- ordered Cd0.625Hg0.25Zn0.125S (P1, #1), neutral mercury antisite on the cadmium site (HgCd) (site 3 of 5), 32-atom simulation cell, with respect to the elemental phases: PET-MAD-S 1.6 (machine-learned potential) defect formation energy 1.2 eV
- RbMnCl3 (Pm-3m, #221), neutral missing manganese atom (VMn), 40-atom simulation cell, with respect to the elemental phases: r²SCAN (remark: doubtful: it includes the strain energy of another functional's geometry) defect formation energy 3.8 eV
- IrPt2Ni3Al6 (P4mm, #99), neutral missing nickel atom (VNi) (next to 8 Al, 1 Ir and 5 Ni), 48-atom simulation cell, with respect to the elemental phases: r²SCAN defect formation energy 1.0 eV
- Cu2ZnSnS4 (P-42c, #112), neutral native zinc interstitial (Zn_i), 32-atom simulation cell, with respect to the elemental phases: PBEsol+D3(BJ) (remark: doubtful: it includes the strain energy of another functional's geometry) defect formation energy 1.5 eV
- Al2B4PAs5 (Cm, #8), neutral missing arsenic atom (VAs) (site 4 of 5), 36-atom simulation cell, with respect to the elemental phases: vdW-DF3-opt2 defect formation energy 2.2 eV
- Na2BeGeAs2 (P3m1, #156), neutral native germanium interstitial (Ge_i), 54-atom simulation cell, with respect to the elemental phases: r²SCAN defect formation energy 2.8 eV
- V3O7 (Pmmn, #59), neutral missing vanadium atom (Va_V) (7-fold site), V-rich environment, 40 atoms per supercell: r²SCAN+D3(BJ) (remark: doubtful: it includes the strain energy of another functional's geometry) defect formation energy 9.7 eV
- ordered Ge0.375Si0.625 (I-42m, #121), neutral missing silicon atom (VSi) (next to 3 Ge and 1 Si), Ge-rich environment, 64 atoms per supercell: LDA (remark: doubtful: it includes the strain energy of another functional's geometry) defect formation energy 3.3 eV
- Hf2Nb2CN2 (Imm2), neutral Nb vacancy (5-fold site), 35-atom cell, from the pure elements: HSE (remark: doubtful: it includes the strain energy of another functional's geometry) defect formation energy 4.2 eV
- PtAg5 (P4/mmm, #123), neutral missing silver atom (VAg) (site 2 of 3), Pt-rich environment, 24 atoms per supercell: HSE (remark: doubtful: it includes the strain energy of another functional's geometry) defect formation energy 0.7 eV
- Al4HfZr2C6 (R-3m), neutral Zr interstitial, 52-atom cell, from the pure elements: PET-MAD-S 1.6 (machine-learned potential) defect formation energy 1.9 eV
- MgMoF6 (R-3), neutral Mg-on-Mo antisite, 32-atom cell, from the pure elements: GGA-PBEsol defect formation energy -1.8 eV
- Ca2Au4AgGa3 (P-4m2), neutral Ga interstitial, 30-atom cell, from the pure elements: r²SCAN defect formation energy 0.7 eV
- MgAg2TiSe4 (I-4), neutral Ag-on-Ti antisite, 32-atom cell, from the pure elements: r²SCAN+rVV10 defect formation energy 5.2 eV
- V3Cr5 (Cmmm, #65), neutral missing chromium atom (Va_Cr) (site 3 of 3), V-rich environment, 32 atoms per supercell: SevenNet-0 (machine-learned potential) defect formation energy 1.4 eV
- Mg3HfZr12 (P4/mmm, #123), neutral native hafnium interstitial (Hf_i), 32-atom simulation cell, with respect to the elemental phases: r²SCAN+rVV10 (remark: doubtful: it includes the strain energy of another functional's geometry) defect formation energy 4.0 eV